Calculated properties

[PBEsol] α-cristobalite SiO₂(101) surface with 4.9 single silanol groups per nm², band of the Si-O stretch of OH bonded to Si (mixed with the bend of OH bonded to Si; motion of the slab's own bonds; 8 modes per cell) at the reacting site after the step O-SiMe3* + AlCl3 → O-AlCl2* + SiMe3Cl (earlier: SiMe3(NMe2) binds at O-H and loses NMe2 as HNMe2), supercell cross-section 1.6 nm² (remark: such values missed their lab check in r2SCAN+rVV10; the product may have lower forms): harmonic wavenumber (intensity-weighted mean) = 921 cm-1